LDA predicts that a neutral O vacancy (4-fold site) in NbZrO4 [P-4m2] (under -2.4% of biaxial strain in the (001) plane, 24-atom cell, from the pure elements) (remark: doubtful: it includes the strain energy of another functional's geometry) has a defect formation energy of 4.7 eV.

r²SCAN+rVV10 predicts that a neutral vacant In site (VIn) in pyrochlore indium germanate (pure-element reservoirs, 44-atom supercell) (remark: doubtful: it includes the strain energy of another functional's geometry) has a defect formation energy of 9.2 eV.

SevenNet-0 (machine-learned potential) gives neutral interstitial F (F_i) in SnSi5 [I-4m2] (Si-rich limit, 30-atom supercell) a defect formation energy of -1.6 eV.

GGA-PBE gives a neutral Mg vacancy (next to 2 In and 10 Mg) in Mg5In [P-62m] (36-atom cell, Mg-rich) a defect formation energy of 0.6 eV.

GGA-PBEsol predicts that a neutral Fe-on-Al antisite in Bi2FeAlO6 [R3] (40-atom cell, from the pure elements) (remark: not the ground state) has a defect formation energy of 4.5 eV.

LDA gives a neutral vacant Zn site (VZn) (site 2 of 4) in Zn4S2SeTe [Pm] (pure-element reservoirs, 32-atom supercell) (remark: doubtful: it includes the strain energy of another functional's geometry) a defect formation energy of 3.2 eV.

GGA-PBE gives a neutral vacant As site (VAs) in filled skutterudite LaOs4As12 (pure-element reservoirs, 34-atom supercell) a defect formation energy of 2.9 eV.

SevenNet-0 (machine-learned potential) gives a neutral H interstitial in HfSn2GeO8 [Cmm2] (24-atom cell, from the pure elements) a defect formation energy of 0.5 eV.

GGA-PBEsol gives a neutral Al-on-P antisite (site 1 of 2) in Al3AsP2 [P3m1] (24-atom cell, from the pure elements) (remark: doubtful) a defect formation energy of 3.9 eV.

GGA-PBE predicts that a neutral vacant B site (VB) (site 4 of 5) in Al3B5N8 [Cm] (pure-element reservoirs, 32-atom supercell) (remark: doubtful: it includes the strain energy of another functional's geometry) has a defect formation energy of 7.3 eV.

GGA-PBEsol predicts that a neutral Ti vacancy in Pb3ZrTi2O9 [Cmm2] (30-atom cell, from the pure elements) has a defect formation energy of 11.7 eV.

GGA-PBEsol gives a neutral Fe-on-Sb antisite in FeSb2 [I4/mcm] (24-atom cell, Fe-rich) a defect formation energy of 0.8 eV.